## Ca3O2Te (P-3m1)
r2SCAN meta-GGA results
formation enthalpy: -2.46 eV/atom

## LiNbRhGa (F4̄3m)
r²SCAN+rVV10 results
mean atomic volume: 14.1 A^3/atom